amorphous InGaZnO4 cooled from the melt at 3 K/ps, O atom (bonded to 2 In and 2 Ga; 2.98 Å from the defect) at interstitial H (charge +1; as a hydroxyl; nearest metals Ga at 2.5 Å, Ga at 2.5 Å, In at 2.7 Å, In at 2.7 Å and In at 3.0 Å)
functional: DFT-r2SCAN
remark: such values missed their lab check; a learned potential made the glass; the sign means little, as η is near 1
C_Q (e²qQ/h) of ¹⁷O: 2.36 MHz
EFG asymmetry parameter η: 0.93